## amorphous oxide of In and Ga in the atomic ratio 1:5, O atom (bonded to 3 Ga at 1.85 to 1.89 Å), pristine structure from quench run 1
LAK on r²SCAN geometries results
remark: such values missed their lab check; a learned potential made the glass
quadrupole coupling C_Q of ¹⁷O: 5.46 MHz

## pristine wurtzite ZnO(10$\bar{1}$0), C atom (in C2H6N; bonded to 3 H and N; one of 2 alike) of the adsorbed product of the step SiMe3(NMe2) → SiMe3* + NMe2*, surface coverage 0.75 nm⁻²
PBEsol ΔSCF on r²SCAN+rVV10 geometries results
remark: its lab check passed, but had no case like this; the product may have lower forms
core-level C 1s binding energy (from the vacuum level of the adsorbate-free surface, calibrated to one measured line): 290.03 eV

## slab model of the orthorhombic Pca21 HfO$_{2}$ (111) surface (free-standing, 5 cation layers), polar axis along c, 3 NH$_{3}$ adsorbed on each surface per 45 Å² cell
r²SCAN on r²SCAN+rVV10 geometries results
remark: not checked against measurements
energy of the crystal that it was cut from relative to the bulk monoclinic (P21/c) phase: 61.7 meV per cation

## aqueous wet-etch step in which water breaks the Si-F bond of the post-halogen-etch silicon model cluster SiH(SiH$_{3}$)$_{2}$-F, neat H₂O, associative path, 3 added explicit H₂O
ωB97M-V/SMD//B3LYP-D4 results
remark: this method missed its lab check
gas-phase electronic part of the Gibbs energy barrier at 25 °C: 78.2 kJ/mol
continuum solvation part of the Gibbs energy barrier at 25 °C: -58.9 kJ/mol
zero-point part of the Gibbs energy barrier at 25 °C: 4.5 kJ/mol
thermal enthalpy part of the Gibbs energy barrier at 25 °C: -2.1 kJ/mol
entropic (-TΔS) part of the Gibbs energy barrier at 25 °C: 47.1 kJ/mol

## amorphous Si$_{28}$B$_{24}$N$_{54}$C$_{8}$H$_{10}$ cell representing SiBCN with 8 at.% H, reaction Si-N + H2O → Si-OH + H-N of one molecule with one Si-N bond, minimum over the sampled bonds of this type
PBE0-D3(BJ) on r²SCAN+rVV10 geometries results
remark: the same calculation in r2SCAN+rVV10 missed its lab check on reaction energies; the glass is a bond-switching model; this glass's gap and easiest reactions may be those of defects
reaction energy (from the free gas and the empty glass, negative if favourable): -3.14 eV

## nickel monoaluminide in Pm$\bar{3}$m, isotropic in-plane tensile strain, (110) orientation, out-of-plane lattice spacing optimized
DFT (r2SCAN) results
volume change (at 12% biaxial strain): 14.3 %
volume change (at 13% biaxial strain): 15.0 %
volume change (at 14% biaxial strain): 15.4 %

## Cu in Fm-3m, free-standing 0.51 nm thick (110) film, 4 atomic layers
RPBE on rescaled r²SCAN geometries results
density of states at the Fermi level: 0.366 states/(eV atom)

## gaseous SbCl3(NH3), name: amminetrichloroantimony
CCSD(T)//ωB97X-D3(BJ) results
remark: not checked against measurements
vertical ionization energy: 9.75 eV
adiabatic ionization energy: 9.11 eV
adiabatic electron affinity (the anion is in loosely held pieces): 1.62 eV
anion vertical detachment energy (the anion is in loosely held pieces): 3.77 eV

## the gas-phase dissociative electron attachment e⁻ + AlH2 → AlH + H⁻
ωB97M-V//ωB97X-D3(BJ) results
remark: not checked against measurements
thermochemical threshold energy at 0 K: 1.16 eV

## a 6-atom W cluster on monolayer h-BN, unreacted with the surface
rev-vdW-DF2 results
remark: the same calculation in r2SCAN+rVV10 missed its lab check
energy of the heaped or upright form less the flat-lying form: -3.43 eV

## gas-phase reaction Al(CH2Ph)Cl2 → AlCl2 + CH2Ph
a collision-limit estimate on ωB97M(2)//PBE0-D3(BJ) results
remark: not checked against measurements
log10 of an upper bound on the high-pressure rate constant in s⁻¹ (200 °C): -13.7
log10 of an upper bound on the high-pressure rate constant in s⁻¹ (300 °C): -7.9
log10 of an upper bound on the high-pressure rate constant in s⁻¹ (400 °C): -3.9

## isolated Cu(ads) on biaxially strained W(110) (ε = −1.5%, compressive)
DFT (PBEsol) results
remark: the same calculation in r2SCAN+rVV10 missed its lab check on metal adatoms
adsorption energy from the free atom (negative if bound): -3.847 eV

## amorphous indium gallium zinc oxide with an atomic ratio of In:Ga:Zn = 2:1:1, Ga atom (bonded to 4 O; 3.75 Å from the defect) at an O vacancy holding two H (charge 0; as two H on metals; the missing O was bonded to 4 In; nearest metals In at 1.9 Å, In at 2.4 Å, In at 2.6 Å, In at 3.5 Å and In at 3.6 Å)
LAK on r²SCAN geometries results
remark: such values missed their lab check; a learned potential made the glass; includes a lasting rearrangement of the glass
quadrupole coupling C_Q of ⁷¹Ga: 21.6 MHz

## reaction SiCl2* → SiCl* + Cl* on Ni/Si-terminated NiSi(111) precovered with 3.5 Cl per nm², 1.16 nm² of surface per periodic cell
harmonic transition-state theory on rev-vdW-DF2 results
remark: this method missed its lab check on clean surfaces' barriers; the saddle has no imaginary mode on a rigid slab; the surface itself rearranges; the layer rearranges into a higher form than its reference, and a lower one may exist; any barrier to entering the layer is left out
log10 of the reaction probability per collision from the gas (300 °C, if the layer doesn't block it): 0.0

## wurtzite Al$_{0.67}$Sc$_{0.33}$N doped with O (6.25% of anion sites), charge-compensated by cation vacancies (2.08% of cation sites), zero stress, single Al$_{31}$Sc$_{16}$N$_{45}$O$_{3}$ SQS, monodomain state
r²SCAN+rVV10 results
remark: this method missed its lab check
piezoelectric constant d33: 20.5 pm/V
piezoelectric constant d31: -7.2 pm/V
piezoelectric constant d15: -2.5 pm/V
piezoelectric constant d33,f of a clamped film (along c): 11.65 pm/V

## second transition state in the aqueous oxidation of the Si-Ge bond of SiH(GeH3)2-GeH3 (a cluster model of SiGe) by HO2⁻, 3 further explicit waters, etchant at 1 mol/L, multistep oxidation; at this point: Ge-O forms, Si-Ge breaks and O-O breaks
B3LYP-D4/C-PCM results
Si-Ge distance (bond to the leaving group): 2.531 Å
magnitude of the imaginary frequency: 517 cm-1